| compound | space group | system | functional | remark | result |
|---|---|---|---|---|---|
| low-density amorphous InGaZnO4 (5.24 g/cm³) | - | O atom (bonded to 3 In; 3.40 Å from the defect) at interstitial H (charge +1; as a hydroxyl; nearest metals Zn at 2.5 Å, Zn at 2.5 Å, In at 2.8 Å, In at 2.8 Å and Ga at 2.9 Å) | r²SCAN | not checked against measurements; a learned potential made the glass; includes a lasting rearrangement of the glass; without the cell's charged background, about 0.2 eV higher per unit of positive charge; with the core hole its sign may differ | initial-state O 1s core-level binding energy shift relative to the O average in the defect-free film -0.21 eV; initial-state chemical shift of the O 1s XPS binding energy from the same atom's defect-free value 0.25 eV |
| baddeleyite-type hafnium oxide | - | Ru interstitial defect (Ru_i), charge +3, spin 1/2, about Ci symmetry, nucleus: O with 1 Ru at 1.98 Å and 3 Hf at 2.19 to 2.22 Å, 1.98 Å from the atom with the most spin, mean of 2 alike | HSE06 | - | l = 1 component of the spin population in the atom's PAW sphere 0.045 electrons |
| OH-terminated amorphous SiO2 (4.1 OH nm⁻²) | - | reaction [C2H3O2]* + Ru(PhEt)(Et-chd) → [C2H3O2]Ru(PhEt)* + Et-chd (Ru(PhEt)(Et-chd) = (1-ethyl-1,4-cyclohexadiene)(ethylbenzene)ruthenium) at a full inhibitor layer of acetic acid (bound by AcOH + OH* → C2H3O2* + H2O; 3.4 per nm²), less one molecule per cell,, A = 1.45 nm², P = 10 Pa | transition-state theory on optB88-vdW//r²SCAN+rVV10 | not checked against measurements; crowded by its periodic images; from a constrained structure, not a true saddle; one patch of a glass that a learned potential made; the products lie above the transition state; the slab has a lower form; with estimated vibrations | log10(k/s⁻¹) from the adsorbed state at 250 °C -11.2 |
| antipolar o-ZrO2 (Pbca) with 3.12% Ca cation substitution compensated by 1.56% vacancies on the O sublattice | - | epitaxially strained to the (001) plane of the polar phase at -1% biaxial strain, in its own lowest-energy orientation, single Zr31CaO63 SQS | r²SCAN+rVV10 | - | effective coordination number of Ca 6.0; mean bond length at Ca sites 2.298 Å; effective coordination number of Zr 6.7; mean bond length at Zr sites 2.140 Å; effective coordination number of O 3.4; mean bond length at O sites 2.141 Å |
| the aqueous cleavage of the Si-O bond of Si(OSiH3)F2-OSiH3 (a cluster model of SiO2) by H2SO4 | - | 3 further explicit waters, etchant at 1 mol/L, its parts already together, associative path | LC-ωPBE-D3(BJ)/SMD//B3LYP-D4 | this method missed its lab check; the change with temperature is unreliable | lg(k/s⁻¹) per bond from Eyring theory at 80 °C and c(preassociated etchant) = 1 mol/L 0.7; lg(k/s⁻¹) per bond from Eyring theory at 160 °C and c(preassociated etchant) = 1 mol/L 1.0 |
| rutile tin dioxide | P42/mnm | Mo interstitial defect (Mo_i), Δμi = 0 for all elements, relative to the elemental phases | rev-vdW-DF2 with HSE06 band edges | a lower state may be missing; an unsure finite-size correction; the guest may have taken a host atom's site; not checked against measurements | formation energy for EF in the middle of the band gap 0.23 eV; equilibrium charge state for a mid-gap Fermi level 5 e |
| clean Ru(0001) | - | ordered monolayer of the phosphonic acid C11H26NO3P (R-PO(OH)2 → RPO3H* + ½ H2, R = 11-aminoundecyl), 3.97 × 10¹⁴ molecules/cm², 1 per cell | BEEF-vdW on rev-vdW-DF2 geometries | not checked against measurements | energy change per molecule on reaction of the gas with the uncoated surface (negative if energy is released) -2.27 eV; bare-substrate work function 5.23 eV |
| Σ = 25 [001] symmetrical tilt boundary with a (710) boundary plane in b.c.c. tantalum | - | - | PBEsol | the same calculation in r2SCAN missed its lab check | excess energy of the grain boundary per unit area 1.190 J/m^2 |
| pre-reaction complex of the gas-phase reaction Al(CH3)3 + SiH(NH2)3 → AlH(CH3)2 + Si(CH3)(NH2)3 | - | singlet; second reactant: a molecular model of a hydride on nitride; surface modeled: silicon nitride | r²SCAN-D4//ωB97X-D3(BJ) | not checked against measurements | H(298 K) − ΣH(free reactants, 298 K) -98.5 kJ/mol |
| SiO2/Si0.5Ge0.5(001) interface with the Si0.5Ge0.5 strained to Si | - | Si dangling bond (backed by two Si and one Ge, a centre of the Pb family) near the interface, 0.9 Å into the Si0.5Ge0.5 from interface 1, total charge +1, reaction: Si-H + H in a bond of the channel → bare Si + H2 | HSE06 | one path at one site in one model; this method missed its lab check | initial state (IS) energy with the zero set at the noninteracting neutral dangling bond, gas-phase H2 and Si0.5Ge0.5 valence-band-edge hole -0.16 eV; transition-state energy relative to an isolated neutral dangling bond, gas-phase H2 and a hole at the valence-band maximum of Si0.5Ge0.5 1.18 eV; EFS relative to isolated DB⁰ + H2(g) + h⁺ at the Si0.5Ge0.5 VBM 0.43 eV |
| scission of the Si-N bond of Si(NH2)F2-NHSiH3 (a Si3N4 model cluster) by OH⁻ in aqueous solution | - | associative pathway, 3 additional explicit waters, etchant concentration 1 mol/L | ωB97M-V/SMD//B3LYP-D4 | this method missed its lab check | Gibbs free energy of association of the separated reactants into the reactant complex at 25 °C 28.6 kJ/mol; G(TS1) − G(separated reactants) for Si–O bond formation with H transfer at 25 °C 44.3 kJ/mol; ΔG for forming the first intermediate, an adduct, from the separate reactants at 25 °C -44.6 kJ/mol; G(TS2) − G(separated reactants) for H transfer at 25 °C 7.6 kJ/mol; G(INT2, adduct) − G(separated reactants) at 25 °C 5.8 kJ/mol; relative Gibbs energy of TS3 (Si-N scission and H transfer, 25 °C, separated reactants = 0) 6.5 kJ/mol |
| bare Cu(111) | - | aniline adsorbed, 0.88 nm² cell | transition-state theory on r²SCAN+rVV10 | - | activation energy of non-dissociative desorption at 250 °C (Arrhenius) 1.08 eV; log10(A_des / s⁻¹) for molecular desorption at 250 °C 17.2; log10(k_des/s⁻¹) for molecular desorption at 150 °C 4.3; log10(k_des/s⁻¹) for molecular desorption at 250 °C 6.8; log10(k_des/s⁻¹) for molecular desorption at 350 °C 8.4; log10(k_des/s⁻¹) for molecular desorption at 450 °C 9.6 |
| carbon (C) | Fd-3m | substitutional vanadium dopant, energetically preferred configuration in each charge state | DD-r²SCAN | - | defect relaxation volume for q = 0 10.9 Å³; min. slope of formation energy vs. (001) biaxial tensile strain across orientational variants of the defect, charge 0 -596 meV/%; maximum dE_f/dε over defect orientations for biaxial tensile strain in the (001) plane, charge state 0 -511 meV/%; minimum ∂E_form/∂ε over orientations, uniaxial tension along [110] with lateral relaxation, charge state 0 -295 meV/%; strain derivative of the defect formation energy for uniaxial stress along [110] (tensile strain positive), charge state 0, maximum over defect orientations -253 meV/% |
| RhH(CO)3 adsorbed on Rh(111) | - | - | rev-vdW-DF2 | - | Bader charge on the adsorbate (net) -0.39 e; ΔΦ_ads at an area of 1.01 nm² per adsorbate 0.40 eV; largest harmonic frequency of the adsorbed species 2027 cm^-1 |
| (0001) surface of β-Si3N4 with NH2 and NH coverages of 6.0 and 6.0 nm⁻² | - | N atom (in ClH4HfN2; bonded to 2 H and Hf; one of 2 alike) of the adsorbed product of the step N-HfCl2(NH2)* + NH3 → N-HfCl(NH2)2* + HCl (earlier: HfCl4 binds at N-H and loses Cl as HCl, then NH3 replaces the grafted group's Cl with NH2, releasing HCl), adsorbed at a surface density of 0.67 × 10¹⁴ per cm² | HSE06 ΔSCF on r²SCAN+rVV10 geometries | not checked against measurements; the product may have lower forms | N 1s BE shift from N with 3 bonded H neighbors in NH3 vapor -4.72 eV |
| amorphous In-Ga-Zn oxide (In:Ga:Zn = 2:1:3) | - | In atom (neighbours O at 2.12, 2.21, 2.22, 2.23, 2.29 and 2.31 Å; nearest metal Zn at 3.06 Å; 3.09 Å from the defect) at interstitial H (charge 0; as H on metal; nearest metals Zn at 1.7 Å, In at 2.0 Å, Zn at 2.8 Å, Zn at 2.9 Å and Zn at 3.0 Å) | r²SCAN | a learned potential made the glass; the structure isn't a minimum in HSE06; this method's Ga and In couplings were 30 to 70% too small in two measured radicals; the isotropic part lacks core polarization; this form is never the stable one in HSE06 | isotropic part of the ¹¹⁵In hyperfine tensor -35.9 MHz; ¹¹⁵In hyperfine coupling tensor principal component (smallest in magnitude) -35.0 MHz; middle eigenvalue of the In-115 hyperfine matrix (ordered by magnitude) -35.6 MHz; largest-magnitude eigenvalue of the In-115 hyperfine matrix -36.9 MHz |